DFT results

* tetragonal BaAu₆Sb₂ in P4/mmm: DFT (r2SCAN) interband ε2 (3 eV) 12, interband ε2 (5 eV) 4.9
* triclinic C₈H₇Br₃N₂O₃ in P1̄: r²SCAN+rVV10 hole mass (at 19° from b) 3.4 m_e, hole mass (at 19° from the normal to the bc plane) 5.0 m_e, hole mass (along c) 26 m_e
* cubic CuAl₅Te₈ in F4̄3m: r²SCAN+SOC valence spin splitting 1 meV, conduction spin splitting 0.00 meV
* monoclinic indium monotelluride in C2/m: r²SCAN+rVV10 electron mass within layers 0.17 m_e, electron density of states mass 0.17 m_e, effective density of conduction states at 300 K 1.8e+18 per cm³, distance to the next conduction band 0.17 eV, hole mass 0.51 m_e, hole mass within layers 0.77 m_e [experiment: InTe (tetragonal, I4/mcm): hole mass = 0.26 m_e]